Calculated properties

NbTi4Mo (P3m1)
functional: rMS-RPBEl
near-Fermi-level density of states (DOS, window half-width ≈ 0.2 eV): 1.463 states/eV per atom

ZrRhPtAu (Pmmm)
functional: r2SCAN meta-GGA
near-Fermi-level density of states (DOS, window half-width ≈ 0.2 eV): 0.111 states/eV per atom

Cu3Si (Pm-3m), on the lattice of Ni3Si
functional: r²SCAN+rVV10
near-Fermi-level density of states (DOS, window half-width ≈ 0.2 eV): 0.231 states/eV per atom
average Fermi velocity: 10.80 10⁵ m/s
direction-averaged Drude plasma frequency: 8.540 eV
direction-averaged ρλ: 7.631 10⁻¹⁶ Ω m²

Ru2CuAl (Fm-3m)
functional: LAK
near-Fermi-level density of states (DOS, window half-width ≈ 0.2 eV): 1.158 states/eV per atom
average Fermi velocity: 3.704 10⁵ m/s

InZrPd2 (P4/mmm)
functional: DFT (PBEsol)
near-Fermi-level density of states (DOS, window half-width ≈ 0.2 eV): 0.611 states/eV per atom
average Fermi velocity: 3.761 10⁵ m/s
direction-averaged Drude plasma frequency: 3.954 eV
Drude plasma frequency for light polarized in the basal plane: 4.301 eV
c-axis Drude plasma frequency: 3.148 eV
direction-averaged ρλ: 15.22 10⁻¹⁶ Ω m²

TaNb3RuN5 (P3m1)
functional: r2SCAN meta-GGA
near-Fermi-level density of states (DOS, window half-width ≈ 0.2 eV): 0.414 states/eV per atom

Hf5Cr (Cmmm)
functional: r2SCAN meta-GGA
near-Fermi-level density of states (DOS, window half-width ≈ 0.2 eV): 1.091 states/eV per atom

MnFe2Si (Fm-3m), +1.5% uniaxial strain along [001], other dimensions held
functional: DFT (PBEsol)
near-Fermi-level density of states (DOS, window half-width ≈ 0.2 eV): 0.985 states/eV per atom
average Fermi velocity: 1.334 10⁵ m/s
spin polarization around the Fermi energy: 97.86 %
highest spin moment of any atom: 2.438 μB
E(ε) − E(0): 1.911 meV/atom
tension-positive uniaxial stress: 4.061 GPa

TaZrS3Te (P3m1), on the lattice of TaMoS3Te
functional: rVV10
remark: doubtful
near-Fermi-level density of states (DOS, window half-width ≈ 0.2 eV): 0.926 states/eV per atom

Sc2Pd2ZnAu (Amm2)
functional: r2SCAN meta-GGA
near-Fermi-level density of states (DOS, window half-width ≈ 0.2 eV): 0.439 states/eV per atom

TiIrGe (P-6m2), +1.5% uniaxial strain along [0001]
functional: r²SCAN+SOC
near-Fermi-level density of states (DOS, window half-width ≈ 0.2 eV): 0.692 states/eV per atom
average Fermi velocity: 3.940 10⁵ m/s
E(ε) − E(0): 3.337 meV/atom
tension-positive uniaxial stress: 4.556 GPa

β-PdCu, at 4 GPa
functional: SCAN
near-Fermi-level density of states (DOS, window half-width ≈ 0.2 eV): 0.869 states/eV per atom
average Fermi velocity: 3.378 10⁵ m/s

TiCu3 (Pmmn), -3% uniaxial strain along [010], other dimensions held
functional: OFR2
near-Fermi-level density of states (DOS, window half-width ≈ 0.2 eV): 0.639 states/eV per atom

YRh4P3 (P4/mmm)
functional: r2SCAN meta-GGA
near-Fermi-level density of states (DOS, window half-width ≈ 0.2 eV): 0.421 states/eV per atom

CoPt8 (I4/mmm), +1.5% biaxial strain in the (001) plane
functional: r2SCAN meta-GGA
near-Fermi-level density of states (DOS, window half-width ≈ 0.2 eV): 1.037 states/eV per atom
spin polarization around the Fermi energy: -18.39 %
highest spin moment of any atom: 2.352 μB
E(ε) − E(0): 5.115 meV/atom
mean in-plane stress (negative in compression): 3.571 GPa

AgInTe2 (R-3m)
functional: DFT-LDA
remark: doubtful
near-Fermi-level density of states (DOS, window half-width ≈ 0.2 eV): 0.514 states/eV per atom

Ti2Mg (Cmcm)
functional: HISS+SOC
near-Fermi-level density of states (DOS, window half-width ≈ 0.2 eV): 0.520 states/eV per atom

rock-salt InSe (Fm-3m), +1.5% biaxial strain in the (001) plane
functional: PBEsol+SOC
near-Fermi-level density of states (DOS, window half-width ≈ 0.2 eV): 0.480 states/eV per atom
average Fermi velocity: 8.563 10⁵ m/s

V2ZrS5Te (P3m1)
functional: SOGGA
near-Fermi-level density of states (DOS, window half-width ≈ 0.2 eV): 0.545 states/eV per atom
spin polarization around the Fermi energy: -40.72 %
highest spin moment of any atom: 0.717 μB

CuIn2 (P4/nmm), on the lattice of AuIn2
functional: vdW-DF-C09
near-Fermi-level density of states (DOS, window half-width ≈ 0.2 eV): 0.424 states/eV per atom

orthorhombic WB, -2.4% uniaxial strain along [010]
functional: r²SCAN+rVV10
near-Fermi-level density of states (DOS, window half-width ≈ 0.2 eV): 0.357 states/eV per atom
average Fermi velocity: 7.177 10⁵ m/s

ZrTa (P4/nmm)
functional: SOGGA
near-Fermi-level density of states (DOS, window half-width ≈ 0.2 eV): 1.313 states/eV per atom
average Fermi velocity: 4.054 10⁵ m/s
GH: 50.11 GPa
E_Hill: 133.3 GPa
C11: 207.6 GPa
C12: 89.40 GPa

Ba2Sr2Zn (P4/mmm)
functional: r2SCAN meta-GGA
near-Fermi-level density of states (DOS, window half-width ≈ 0.2 eV): 1.228 states/eV per atom
direction-averaged Drude plasma frequency: 2.254 eV
Drude plasma frequency for light polarized in the basal plane: 2.194 eV
c-axis Drude plasma frequency: 2.369 eV
direction-averaged ρλ: 31.82 10⁻¹⁶ Ω m²
resistivity–mean free path product in the basal plane: 35.62 10⁻¹⁶ Ω m²

SrPdP (P63/mmc)
functional: DFT (PBEsol)
near-Fermi-level density of states (DOS, window half-width ≈ 0.2 eV): 0.600 states/eV per atom
GH: 34.75 GPa
E_Hill: 91.46 GPa
C11: 159.2 GPa
C12: 98.40 GPa
C13: 41.20 GPa

NaMgAu2In2 (P-3m1)
functional: AM05
near-Fermi-level density of states (DOS, window half-width ≈ 0.2 eV): 0.284 states/eV per atom

CuIn (P63/mmc), +3% uniaxial strain along [1-100], other dimensions held
functional: r2SCAN meta-GGA
near-Fermi-level density of states (DOS, window half-width ≈ 0.2 eV): 0.425 states/eV per atom
average Fermi velocity: 10.52 10⁵ m/s
E(ε) − E(0): 4.741 meV/atom
tension-positive uniaxial stress: 2.713 GPa

Sr2SnAgN (P4/mmm)
functional: HSE03
near-Fermi-level density of states (DOS, window half-width ≈ 0.2 eV): 0.522 states/eV per atom

KAg2SbSe4 (I-42m)
functional: DFT-LDA
near-Fermi-level density of states (DOS, window half-width ≈ 0.2 eV): 0.045 states/eV per atom

ordered InAs0.2Sb0.8 (R3m)
functional: DFT-LDA
near-Fermi-level density of states (DOS, window half-width ≈ 0.2 eV): 0.045 states/eV per atom

Cu2PdZn4 (I4/mmm)
functional: WC+SOC
near-Fermi-level density of states (DOS, window half-width ≈ 0.2 eV): 0.259 states/eV per atom

Mg2YAs2 (P-3m1)
functional: AM05
near-Fermi-level density of states (DOS, window half-width ≈ 0.2 eV): 0.336 states/eV per atom

Ag3B (P6322), on the lattice of Pd3B
functional: DFT (PBEsol)
near-Fermi-level density of states (DOS, window half-width ≈ 0.2 eV): 0.189 states/eV per atom